Q: What does GGA-PBEsol give for CuNi2O4 (Fd-3m, No. 227) ((001) plane strained biaxially by +1.6%, remaining dimensions unchanged) (remark: doubtful)?
A: The mean density of states in a window of roughly ±0.4 eV centred on EF is 0.577 states/eV per atom, the spin polarization ratio near the Fermi energy is 25.94 % and the mean in-plane stress σ∥ (positive = tensile) is 6.357 GPa.

Task: estimate the GGA-PBE result for Mo4Cr4CN7 (P3m1, No. 156) (biaxial ε∥ = +2%, (0001) plane) (remark: doubtful).
Answer: mean density of states in a window of roughly ±0.4 eV centred on EF 0.619 states/eV per atom, strain energy per atom 14.55 meV atom⁻¹ and mean in-plane stress σ∥ (positive = tensile) 12.31 GPa